SiB in P6₃/mmc, no. 194 by r²SCAN → cell volume per atom 10.3 Å³ per atom
CaGeTe₂ in Pmn2₁, no. 31 by r2SCAN+rVV10 → cell volume per atom 30.0 Å³ per atom